Simulation summary

Na3SF [Pm-3m] by TM -> median optical transition energy 6.521 eV
CsIBr6 [R-3] by HSE06+BSE -> median optical transition energy 4.944 eV
tetragonal Bi2Ca5O2 [P4/mmm], +3.6% (001) biaxial strain by G0W0+BSE -> median optical transition energy 4.471 eV
orthorhombic Al4As3Ga4P5 [Pmm2], under 8 GPa by DFT-PBEsol -> median optical transition energy 4.559 eV
4H-S2Sn [P6_3mc] by DFT (LDA) -> median optical transition energy 4.828 eV
rhombohedral C2KO6Sc [R-3], in the KTlC2O6 lattice by DFT-PBEsol -> median optical transition energy 9.108 eV
orthorhombic AsMgP [C222], [001]–[010] shear strain: +0.75% by DFT-r2SCAN -> median optical transition energy 4.383 eV, E_strain 0.123 meV atom⁻¹, shear component of the stress tensor 0.227 GPa
orthorhombic O3ScY [Pnma], -1% uniaxial strain parallel to [001] by DFT-r2SCAN -> median optical transition energy 8.905 eV, E_strain 0.945 meV atom⁻¹, applied uniaxial stress (σ > 0 for tension) -2.263 GPa
Na2ScBiSe2S2 [P2/m] by DFT (LDA) -> median optical transition energy 3.978 eV
K2NiF4-type Ba2O4Sn, uniaxial [110] strain of +2%, laterally clamped by DFT-PBEsol -> median optical transition energy 7.938 eV, E_strain 3.219 meV atom⁻¹, applied uniaxial stress (σ > 0 for tension) 3.438 GPa
monoclinic Cu2FrLiNa2P2 [C2/m], under 2 GPa by DFT-PBEsol -> median optical transition energy 2.800 eV
cubic F3HgTl [Pm-3m] by DFT-r2SCAN -> median optical transition energy 7.538 eV
tetragonal BaLa2Nb2O9 [I4/mmm] by r2SCAN+D3(BJ) -> median optical transition energy 7.995 eV
orthorhombic BCu2InSe4 [Fmm2] by r2SCAN0 -> median optical transition energy 6.174 eV
tetragonal Pb3SeTe2 [I4/mmm] by MGGAC -> median optical transition energy 2.880 eV
K2Li4SbAs [Pmm2], +2.25% biaxial strain in the (001) plane by SCAN -> median optical transition energy 3.861 eV, E_strain 3.864 meV atom⁻¹, average in-plane stress (σ_xx + σ_yy)/2 (tensile > 0) 1.094 GPa